DFT results

When La4IrZn3 (P4/mmm) is calculated with BEEF-vdW, the formation energy is -0.45 eV/atom.
When Ta3C2 (R-3m) is calculated with PBEsol, the resistivity at 300 K is 13.3 μΩ cm.
We ran r2SCAN on SrCuGe (P63/mmc) and found that its density of states within about 0.2 eV of the Fermi level is 0.732 states/eV per atom, its Drude plasma energy (mean over directions) is 4.730 eV, its Drude plasma energy (in the basal plane) is 5.742 eV, its Drude plasma energy (along c) is 1.083 eV, its resistivity times mean free path, ρλ (mean over directions) is 14.51 10⁻¹⁶ Ω m² and its resistivity times mean free path, ρλ (in the basal plane) is 10.14 10⁻¹⁶ Ω m².
When Mg2Mn3O8 (P63mc) is calculated with r²SCAN0 (remark: doubtful: the k-points may have missed a band edge, or a crossing of bands), the theoretical band gap is 4.53 eV.
We ran MS2 on AuAsSe (Cm) (on the lattice of AuAsTe) and found that its theoretical band gap is 0.00 eV.
When Hf3ZrCN3 (Pm-3m) is calculated with PBEsol, the density of states within about 0.2 eV of the Fermi level is 0.272 states/eV per atom, the shear modulus (Hill average) is 182.9 GPa, the Young's modulus (Hill average) is 450.3 GPa, the elastic constant C11 is 598.0 GPa, the elastic constant C12 is 119.2 GPa and the elastic constant C44 is 152.6 GPa.
When Cu3Au-type Pt3Sn (+1% biaxial strain in the (111) plane) is calculated with vdW-DF-C09, the lowest optical phonon at the zone centre (negative if imaginary) is 87.29 cm⁻¹.
When ZrTi2Pt3Si3 (P3m1) (-2% biaxial strain in the (0001) plane) is calculated with SCAN+rVV10, the volume is 16.8 Å³/atom.
When Sn3S2Se4 (P-3m1) is calculated with r²SCAN+D3(BJ), the formation energy is -0.49 eV/atom.
We ran HSE06 on Cu2ZrP2 (P-3m1) (+4.5% uniaxial strain along [0001], other dimensions held) and found that its lowest optical phonon at the zone centre (negative if imaginary) is 104.5 cm⁻¹.
When phosphorus trichloride (P63) is calculated with HSE06+D3, the volume is 33.0 Å³/atom.
We ran r2SCAN on In3SbAs2 (I-4m2) and found that its volume is 30.7 Å³/atom.
When ordered Sc0.625In0.375N (Pmmm) is calculated with LDA (VWN), the theoretical band gap is 0.70 eV.
We ran Stillinger-Weber (force field) on Hg2SeTe (R3m) and found that its volume is 30.8 Å³/atom.
When NaIn3P2S2 (P-4m2) is calculated with v2-sregTM, the hole mass (harmonic mean over directions) is 0.392 m_e.
We ran PBEsol on BeZnGe2Sb3P (P1) and found that its formation energy is 0.00 eV/atom.
We ran r2SCAN on Na2MoBr6 (R-3) (-4.5% uniaxial strain along [11-20], other dimensions held) and found that its density of states within about 0.2 eV of the Fermi level is 0.433 states/eV per atom, its spin polarisation near the Fermi level is 100 % and its largest spin moment on one atom is 1.693 μB.
We ran HSE06 on GaAl5Sb5As (Cm) and found that its formation energy is -0.31 eV/atom.
When AgHg2InTe3Se (Cm) is calculated with LC-ωPBE, the energy of mixing from AgHg2InSe4 and AgHg2InTe4 in the I-42m structure is 7.135 meV/atom.
When BaMgTe2 (Pnma) is calculated with PBEsol, the transverse speed of sound in a polycrystal is 1.709 km/s and the elastic Debye temperature is 172.5 K.
We ran LDA on Zn3Si2GeP6 (C2) and found that its hole mass (harmonic mean over directions) is 0.240 m_e and its energy of mixing from ZnGeP2 and ZnSiP2 in the P-4m2 structure is -0.489 meV/atom.
We ran HSE06 on PbGe (Cm) and found that its theoretical band gap is 0.00 eV.
When BaAg2Si2 (I4/mmm) is calculated with PBEsol, the density of states within about 0.2 eV of the Fermi level is 0.363 states/eV per atom.
When rock-salt magnesium telluride (+1.5% biaxial strain in the (111) plane) is calculated with PBEsol (remark: without LO-TO splitting), the highest zone-center phonon is 147 cm-1. As measured, unstrained MgTe (phase not stated) has a zone-centre TO phonon of 235 cm⁻¹ (300 K, Raman spectroscopy).